Compound	System	Functional	Remark	Diagonal component of the surface stress tensor along the 5.11 Å cell edge (tension positive) [N/m]	Surface stress τ transverse to the 5.11 Å unit-cell edge (τ > 0 tensile) [N/m]	Magnitude of the surface shear stress along the 5.11 Å cell edge [N/m]
a free-standing (010) film of 6 cation layers cut from monoclinic (P21/c) Hf0.5Zr0.5O2	Hf and Zr in alternate planes, with 4 H2O taken up on each face per 27 Å² cell	r2SCAN+rVV10	not checked against measurements	-0.54	-1.29	0.33